Computed values

crystal & symmetry & system & functional & result \\
\hline
gallium sulfide GaS & - & nanosheet & optB88-vdW & electron affinity 3.63 eV \\
AlAs3GaIn2P & R3m & SL with (m, n) = (1, 1) & optB86b-vdW & volume 25.3 Å³ per atom \\